First-principles data

* H-elimination step cyclo[C(CC)CHCHCHCH]* → cyclo[C(CC)CCHCHCH]* + H* on a RuAl(110) slab with Al/Ru termination: optB88-vdW//rev-vdW-DF2 (remark: the same calculation in rev-vdW-DF2 missed its lab check) activation barrier from the adsorbed reactant 0.63 eV
* reaction step Ta(CH3O)5(NH)(ad) → Ta(CH3OH)(CH3O)4N(ad) over ε-TaN(10-11) with nitrogen termination: r2SCAN+rVV10//rev-vdW-DF2 (remark: the same calculation in rev-vdW-DF2 missed its lab check) activation barrier from the adsorbed reactant 1.22 eV
* MoOCl3* dissociation to MoOCl2* + Cl* on C2H5/Mo(110) with 3.6 C2H5 species/nm², simulation cell of 1.12 nm² in the surface plane: rev-vdW-DF2 (remark: this method missed its lab check on clean surfaces' barriers; it may split as it lands; the layer rearranges into a higher form than its reference, and a lower one may exist; further bonds break past the saddle) activation barrier from the adsorbed reactant 0.10 eV
* Ir(cyclo[CCH2CH2CHCHCH2CH2CH])* ⟶ Ir* + cyclo[CCH2CH2CHCHCH2CH2CH]* over iridium(111) with a preadsorbed N density of 3.9 nm⁻², simulation cell of 1.03 nm² in the surface plane: r2SCAN+rVV10//rev-vdW-DF2 (remark: the same calculation in rev-vdW-DF2 missed its lab check on clean surfaces' barriers; a lower path may have been missed; DFT didn't follow the whole path; the saddle is mainly another motion than the bond's breaking) activation barrier from the adsorbed reactant 3.18 eV
* reaction Al(hfac)(CH3)* → Al(hfac)* + CH3* on Al/Cu-terminated θ-CuAl2(101), hfac: hexafluoroacetylacetonate: optB88-vdW//rev-vdW-DF2 (remark: the same calculation in rev-vdW-DF2 missed its lab check) activation barrier from the adsorbed reactant 0.95 eV
* reaction TiCp2* → Ti(cyclo[CCHCHCHCH])(Cp)* + H* on Si-terminated TiSi(210) (axes b < c < a): rev-vdW-DF2 (remark: this method missed its lab check; the surface itself rearranges) activation barrier from the adsorbed reactant 0.65 eV
* surface dissociation of adsorbed H2 to 2 adsorbed H atoms on the aluminum-terminated (10-11) facet of Ni2Al3: rev-vdW-DF2 (remark: this method missed its lab check) activation barrier from the adsorbed reactant 0.24 eV, energy of the transition state relative to the gas-phase reactant 0.19 eV
* the reaction NiCp(NO)* → Ni(NO)* + (Cp)* on Ni/Si-terminated NiSi(111) precovered with 2.6 Si per nm², 1.16 nm² cell: r2SCAN+rVV10//rev-vdW-DF2 (remark: the same calculation in rev-vdW-DF2 missed its lab check on clean surfaces' barriers; an adsorbed state may be short-lived; the path may rise further; only an estimate, as no saddle converged) activation barrier from the adsorbed reactant 1.13 eV
* the reaction SiH3CH3* → CH3* + SiH3* on Ni-terminated δ-Ni2Si(100) (axes b < a < c) precovered with 2.9 PF3 per nm², 1.05 nm² cell: optB88-vdW//rev-vdW-DF2 (remark: the same calculation in rev-vdW-DF2 missed its lab check on clean surfaces' barriers; it may split as it lands; the barrier may be too high, as the path starts above the reactants' lowest state; the layer rearranges into a higher form than its reference, and a lower one may exist) activation barrier from the adsorbed reactant 1.28 eV
* surface reaction CH2CH_ads → CH2_ads + CH_ads over Rh(100): r2SCAN+rVV10//rev-vdW-DF2 (remark: the same calculation in rev-vdW-DF2 missed its lab check) activation barrier from the adsorbed reactant 1.09 eV
* decomposition of SiH2Cl2* to SiHCl2* + H* on Ru/Si-terminated RuSi(110) in the CsCl structure type, preloaded with 14.4 Si/nm², simulation cell of 0.97 nm² in the surface plane: optB88-vdW//rev-vdW-DF2 (remark: the same calculation in rev-vdW-DF2 missed its lab check on clean surfaces' barriers) activation barrier from the adsorbed reactant 0.77 eV, energy of the transition state relative to the gas-phase reactant 0.30 eV
* the reaction CH3CH(CH3)OH* → CH3CH(CH3)O* + H* on Ru(0001) precovered with 1.3 dmpd per nm², 1.59 nm² cell, dmpd: 2,4-dimethylpentadienyl: r2SCAN+rVV10//rev-vdW-DF2 (remark: the same calculation in rev-vdW-DF2 missed its lab check on clean surfaces' barriers) activation barrier from the adsorbed reactant 0.60 eV
* C–H bond cleavage in adsorbed 1,3-cyclohexadiene to give cyclo[CH2CHCHCHCHCH]* and H* on Cu(111), chd: 1,3-cyclohexadiene: optB88-vdW//rev-vdW-DF2 (remark: the same calculation in rev-vdW-DF2 missed its lab check) activation barrier from the adsorbed reactant 0.84 eV, energy of the transition state relative to the gas-phase reactant 0.09 eV
* RhCl3* → RhCl2* + Cl* elementary reaction on Si-terminated MnP-type RhSi ((011) facet, axes b < a < c) with an Rh precoverage of 20.2 per nm², simulation cell of 1.58 nm² in the surface plane: optB88-vdW//rev-vdW-DF2 (remark: the same calculation in rev-vdW-DF2 missed its lab check on clean surfaces' barriers; an adsorbed state may be short-lived; it may split as it lands; the saddle is mainly another motion than the bond's breaking) activation barrier from the adsorbed reactant 0.19 eV
* the reaction Si2Cl6* → 2 SiCl3* on Si-terminated TaSi2(10-12) precovered with 15.7 F per nm², 1.53 nm² cell: optB88-vdW//rev-vdW-DF2 (remark: the same calculation in rev-vdW-DF2 missed its lab check on clean surfaces' barriers; the surface itself rearranges; the layer rearranges into a lower form than its reference; the layer has a lower arrangement that the search missed; the barrier may be far too high, as the path may not begin at the reactant's lowest pose; counts from the reactant's rearranged layer; the top may be too high, as its layer is in a higher form than the reactant's; the search may have missed a lower arrangement of the layer; may include a further rebuilding of the surface; further bonds break past the saddle) activation barrier from the adsorbed reactant 4.07 eV
* reaction AlH(CH3)2* → Al(CH3)2* + H* on Al-terminated γ-TiAl(110) precovered with 7.3 Br per nm², simulation cell of 1.37 nm² in the surface plane: RPBE//rev-vdW-DF2 (remark: the surface itself rearranges; the layer has a lower arrangement that the search missed; the barrier may be too high, as the path starts above the reactants' lowest state; the saddle has no imaginary mode on a rigid slab; may include a further rebuilding of the surface) activation barrier from the adsorbed reactant 1.21 eV